| crystal | space group | system | method | remark | substitution energy [eV] |
|---|---|---|---|---|---|
| intermetallic Ti3IrRh2 | P4/mmm | Ti-site vanadium (next to 8 Rh and 4 Ti), 1-in-12 replacement | GGA-PBEsol | - | 1.05 |
| Cu3Au-type MnNi3 | - | Ni-site Nb, 1-in-24 replacement | MACE-MPA-0 (machine-learned potential) | - | 0.39 |
| Sn3O4 | P21/c | Hf substituting for Sn (6-fold site), 1 in 12 | DFT-LDA | doubtful: it includes the strain energy of another functional's geometry | -5.30 |
| Sc2Rh5GaB2 | P4/mbm | C substituting for B, 1 in 8 | HSE | - | 2.19 |
| BaCrS2 | P4/nmm | Fe substituting for Cr, 1 in 8 | GGA-PBEsol | - | 0.47 |
| rhodium silver selenide Rh2AgSe4 | I41/amd | Se-site Te, 1-in-16 replacement | GGA-PBEsol | - | 0.17 |
| Pb3S2Sn2Te3 | Cm | Sn-site Al (next to 3 S and 3 Te), 1-in-6 replacement | DFT-LDA | doubtful: it includes the strain energy of another functional's geometry | -0.03 |
| wurtzite zinc monoselenide | - | Zn-site Mo, 1-in-18 replacement | r²SCAN | doubtful: a missing or small moment may come from starting with too little spin, or none | 3.87 |